Calculated properties

Cu [Fm-3m], Al-N pair (Al on Cu's site and interstitial N), 108-site supercell, 3.23 Å apart, sharing 3 host neighbours, N beside 6 Cu by r²SCAN (remark: not checked against measurements) -> binding energy (positive for attraction) -0.068 eV